Simulation summary

Calculations on Yb6Ni16Si7 (Fm-3m) with r2SCAN meta-GGA yield a V/N of 13 Å3/atom.